[DFT-r2SCAN] double perovskite Sr2ScOsO6: EFG tensor eigenvalue V_zz for Sr = -3.28 ×10²¹ V/m², asymmetry parameter η of the Sr EFG tensor = 0.72, magnitude of the Sr quadrupole coupling constant = 24.2 MHz, position of the highest-frequency peak in the strontium NQR spectrum = 3.86 MHz, EFG tensor eigenvalue V_zz for Sc = 0.29 ×10²¹ V/m², asymmetry parameter η of the Sc EFG tensor = 0.44
[DFT-r2SCAN] RbTl2RuF8 in P2/m: EFG tensor eigenvalue V_zz for Rb = -5.07 ×10²¹ V/m², asymmetry parameter η of the Rb EFG tensor = 0.04, magnitude of the Rb quadrupole coupling constant = 16.4 MHz, position of the highest-frequency peak in the rubidium NQR spectrum = 8.19 MHz, EFG tensor eigenvalue V_zz for Tl = 26.5 ×10²¹ V/m², asymmetry parameter η of the Tl EFG tensor = 0.79
[r2SCAN+rVV10] Sb4O5F2 in P21/c: EFG tensor eigenvalue V_zz for F = 9.09 ×10²¹ V/m², asymmetry parameter η of the F EFG tensor = 0.04
[DFT-r2SCAN] SrPdCu2Ga in Imm2: EFG tensor eigenvalue V_zz for Sr = -2.04 ×10²¹ V/m², asymmetry parameter η of the Sr EFG tensor = 0.20, magnitude of the Sr quadrupole coupling constant = 15.0 MHz, position of the highest-frequency peak in the strontium NQR spectrum = 2.50 MHz, EFG tensor eigenvalue V_zz for Pd = 5.91 ×10²¹ V/m², asymmetry parameter η of the Pd EFG tensor = 0.67
[r2SCAN+U+rVV10] RbTlMn2Br6 in C2/c: EFG tensor eigenvalue V_zz for Mn = 3.18 ×10²¹ V/m², asymmetry parameter η of the Mn EFG tensor = 0.70, magnitude of the Mn quadrupole coupling constant = 25.3 MHz, position of the highest-frequency peak in the manganese NQR spectrum = 7.04 MHz
[DFT-r2SCAN] TiCoNi2 in I4/mmm: EFG tensor eigenvalue V_zz for Ti = -0.72 ×10²¹ V/m², asymmetry parameter η of the Ti EFG tensor = 0.00, magnitude of the Ti quadrupole coupling constant = 4.28 MHz, position of the highest-frequency peak in the titanium NQR spectrum = 0.918 MHz, EFG tensor eigenvalue V_zz for Co = -6.78 ×10²¹ V/m², asymmetry parameter η of the Co EFG tensor = 0.00
[r2SCAN+rVV10] CsAgHfBr6 in P-31c: EFG tensor eigenvalue V_zz for Cs = -5.13 ×10²¹ V/m², asymmetry parameter η of the Cs EFG tensor = 0.00, magnitude of the Cs quadrupole coupling constant = 0.425 MHz, position of the highest-frequency peak in the cesium NQR spectrum = 0.091 MHz, EFG tensor eigenvalue V_zz for Ag = 1.11 ×10²¹ V/m², asymmetry parameter η of the Ag EFG tensor = 0.00
[DFT-r2SCAN] Li2BaBe4O6 in P4/ncc: EFG tensor eigenvalue V_zz for Li = -0.197 ×10²¹ V/m², asymmetry parameter η of the Li EFG tensor = 0.41, magnitude of the Li quadrupole coupling constant = 0.190 MHz, position of the highest-frequency peak in the lithium NQR spectrum = 0.098 MHz, EFG tensor eigenvalue V_zz for Ba = -2.31 ×10²¹ V/m², asymmetry parameter η of the Ba EFG tensor = 0.00
[DFT-r2SCAN] Zr5GaSb3 in P63/mcm: EFG tensor eigenvalue V_zz for Ga = 4.55 ×10²¹ V/m², asymmetry parameter η of the Ga EFG tensor = 0.00, magnitude of the Ga quadrupole coupling constant = 18.8 MHz, position of the highest-frequency peak in the gallium NQR spectrum = 9.40 MHz, EFG tensor eigenvalue V_zz for Sb = -6.36 ×10²¹ V/m², asymmetry parameter η of the Sb EFG tensor = 0.79
[DFT-r2SCAN] Ti2TaW2Mo4 in C2/m: EFG tensor eigenvalue V_zz for Ti = -0.68 ×10²¹ V/m², asymmetry parameter η of the Ti EFG tensor = 0.51, magnitude of the Ti quadrupole coupling constant = 4.06 MHz, position of the highest-frequency peak in the titanium NQR spectrum = 0.847 MHz, EFG tensor eigenvalue V_zz for Ta = 2.99 ×10²¹ V/m², asymmetry parameter η of the Ta EFG tensor = 0.53
[r2SCAN+rVV10] La2YInN in P4/mmm: EFG tensor eigenvalue V_zz for In = -4.14 ×10²¹ V/m², asymmetry parameter η of the In EFG tensor = 0.00, magnitude of the In quadrupole coupling constant = 77.3 MHz, position of the highest-frequency peak in the indium NQR spectrum = 12.9 MHz, EFG tensor eigenvalue V_zz for N = 1.09 ×10²¹ V/m², asymmetry parameter η of the N EFG tensor = 0.00
[DFT-r2SCAN] Ti4Nb2Mn in C2/m: EFG tensor eigenvalue V_zz for Nb = 4.59 ×10²¹ V/m², asymmetry parameter η of the Nb EFG tensor = 0.12, magnitude of the Nb quadrupole coupling constant = 35.5 MHz, position of the highest-frequency peak in the niobium NQR spectrum = 5.91 MHz, EFG tensor eigenvalue V_zz for Mn = 1.24 ×10²¹ V/m², asymmetry parameter η of the Mn EFG tensor = 0.60
[DFT-r2SCAN] Y2P in Pnma: EFG tensor eigenvalue V_zz for P = 2.46 ×10²¹ V/m², asymmetry parameter η of the P EFG tensor = 0.49
[DFT-r2SCAN] Ca3CdON2 in P4/mmm: EFG tensor eigenvalue V_zz for N = 6.37 ×10²¹ V/m², asymmetry parameter η of the N EFG tensor = 0.00, magnitude of the N quadrupole coupling constant = 3.15 MHz, position of the highest-frequency peak in the nitrogen NQR spectrum = 2.36 MHz
[DFT-r2SCAN] Hf3NbZn8 in R3m: EFG tensor eigenvalue V_zz for Nb = -2.84 ×10²¹ V/m², asymmetry parameter η of the Nb EFG tensor = 0.00, magnitude of the Nb quadrupole coupling constant = 22.0 MHz, position of the highest-frequency peak in the niobium NQR spectrum = 3.66 MHz
[r2SCAN+U] LuNiO3 in P21/c: EFG tensor eigenvalue V_zz for Lu = -17.0 ×10²¹ V/m², asymmetry parameter η of the Lu EFG tensor = 0.44, magnitude of the Lu quadrupole coupling constant = 1431 MHz, position of the highest-frequency peak in the lutetium NQR spectrum = 300 MHz
[r2SCAN+U] AgV2(PO4)(P2O7) in C2/c: EFG tensor eigenvalue V_zz for Ag = 7.28 ×10²¹ V/m², asymmetry parameter η of the Ag EFG tensor = 0.88, EFG tensor eigenvalue V_zz for V = -7.32 ×10²¹ V/m², asymmetry parameter η of the V EFG tensor = 0.43, magnitude of the V quadrupole coupling constant = 9.21 MHz, position of the highest-frequency peak in the vanadium NQR spectrum = 1.94 MHz
[DFT-r2SCAN] FrReF6 in R-3m: EFG tensor eigenvalue V_zz for F = 10.1 ×10²¹ V/m², asymmetry parameter η of the F EFG tensor = 0.42
[DFT-r2SCAN] NbCuGeSi in P4/nmm: EFG tensor eigenvalue V_zz for Si = -3.74 ×10²¹ V/m², asymmetry parameter η of the Si EFG tensor = 0.00
[DFT-r2SCAN] Sm2AlGe3 in Pnma: EFG tensor eigenvalue V_zz for Al = 0.90 ×10²¹ V/m², asymmetry parameter η of the Al EFG tensor = 0.15, magnitude of the Al quadrupole coupling constant = 3.18 MHz, position of the highest-frequency peak in the aluminum NQR spectrum = 0.950 MHz
[r2SCAN+rVV10] Tl2PbIn2Cl6 in C2/m: EFG tensor eigenvalue V_zz for Tl = 4.17 ×10²¹ V/m², asymmetry parameter η of the Tl EFG tensor = 0.28, EFG tensor eigenvalue V_zz for Pb = 4.17 ×10²¹ V/m², asymmetry parameter η of the Pb EFG tensor = 0.33, EFG tensor eigenvalue V_zz for In = -4.26 ×10²¹ V/m², asymmetry parameter η of the In EFG tensor = 0.97
[DFT-r2SCAN] KBaTaO4 in I4mm: EFG tensor eigenvalue V_zz for K = -0.03 ×10²¹ V/m², asymmetry parameter η of the K EFG tensor = 0.00, magnitude of the K quadrupole coupling constant = 0.044 MHz, position of the highest-frequency peak in the potassium NQR spectrum = 0.022 MHz, EFG tensor eigenvalue V_zz for Ba = -3.42 ×10²¹ V/m², asymmetry parameter η of the Ba EFG tensor = 0.00
[DFT-r2SCAN] cesium gadolinium sulfate in P-3: EFG tensor eigenvalue V_zz for Cs = 5.24 ×10²¹ V/m², asymmetry parameter η of the Cs EFG tensor = 0.00, magnitude of the Cs quadrupole coupling constant = 0.434 MHz, position of the highest-frequency peak in the cesium NQR spectrum = 0.093 MHz, EFG tensor eigenvalue V_zz for Gd = -4.23 ×10²¹ V/m², asymmetry parameter η of the Gd EFG tensor = 0.00
[DFT-r2SCAN] CuMg3O4 in Pm-3m: EFG tensor eigenvalue V_zz for Cu = 1.44 ×10²¹ V/m², asymmetry parameter η of the Cu EFG tensor = 0.00, magnitude of the Cu quadrupole coupling constant = 7.67 MHz, position of the highest-frequency peak in the copper NQR spectrum = 3.84 MHz, EFG tensor eigenvalue V_zz for Mg = -0.13 ×10²¹ V/m², asymmetry parameter η of the Mg EFG tensor = 0.24
[r2SCAN+rVV10] K3AgS2 in R-3c: EFG tensor eigenvalue V_zz for K = 1.49 ×10²¹ V/m², asymmetry parameter η of the K EFG tensor = 0.59, magnitude of the K quadrupole coupling constant = 2.17 MHz, position of the highest-frequency peak in the potassium NQR spectrum = 1.14 MHz, EFG tensor eigenvalue V_zz for Ag = -26.3 ×10²¹ V/m², asymmetry parameter η of the Ag EFG tensor = 0.00
[DFT-r2SCAN] LaFe4Si in Cmmm: EFG tensor eigenvalue V_zz for La = -7.52 ×10²¹ V/m², asymmetry parameter η of the La EFG tensor = 0.86, magnitude of the La quadrupole coupling constant = 37.5 MHz, position of the highest-frequency peak in the lanthanum NQR spectrum = 7.40 MHz, EFG tensor eigenvalue V_zz for Si = -1.41 ×10²¹ V/m², asymmetry parameter η of the Si EFG tensor = 0.22
[DFT-r2SCAN] SrRhGa4 in Pmma: EFG tensor eigenvalue V_zz for Sr = -3.59 ×10²¹ V/m², asymmetry parameter η of the Sr EFG tensor = 0.85, magnitude of the Sr quadrupole coupling constant = 26.5 MHz, position of the highest-frequency peak in the strontium NQR spectrum = 4.14 MHz
[r2SCAN+rVV10] LiTlSe2 in I-42d: EFG tensor eigenvalue V_zz for Se = -29.3 ×10²¹ V/m², asymmetry parameter η of the Se EFG tensor = 0.57
[DFT-r2SCAN] VRh4Zn2Ge in P4/mmm: EFG tensor eigenvalue V_zz for V = -6.19 ×10²¹ V/m², asymmetry parameter η of the V EFG tensor = 0.00, magnitude of the V quadrupole coupling constant = 7.78 MHz, position of the highest-frequency peak in the vanadium NQR spectrum = 1.67 MHz, EFG tensor eigenvalue V_zz for Rh = -2.20 ×10²¹ V/m², asymmetry parameter η of the Rh EFG tensor = 0.80
[DFT-r2SCAN] NaC2O2 in P21/c: EFG tensor eigenvalue V_zz for Na = 0.52 ×10²¹ V/m², asymmetry parameter η of the Na EFG tensor = 0.84, magnitude of the Na quadrupole coupling constant = 1.32 MHz, position of the highest-frequency peak in the sodium NQR spectrum = 0.732 MHz
[DFT-r2SCAN] SmPd2Al3 in P6/mmm: EFG tensor eigenvalue V_zz for Pd = -1.73 ×10²¹ V/m², asymmetry parameter η of the Pd EFG tensor = 0.00, magnitude of the Pd quadrupole coupling constant = 27.6 MHz, position of the highest-frequency peak in the palladium NQR spectrum = 8.27 MHz, EFG tensor eigenvalue V_zz for Al = -1.92 ×10²¹ V/m², asymmetry parameter η of the Al EFG tensor = 0.46
[r2SCAN+rVV10] Ca2Sn2As3 in C2/m: EFG tensor eigenvalue V_zz for Ca = 2.31 ×10²¹ V/m², asymmetry parameter η of the Ca EFG tensor = 0.03, magnitude of the Ca quadrupole coupling constant = 2.28 MHz, position of the highest-frequency peak in the calcium NQR spectrum = 0.489 MHz, EFG tensor eigenvalue V_zz for Sn = -6.55 ×10²¹ V/m², asymmetry parameter η of the Sn EFG tensor = 0.04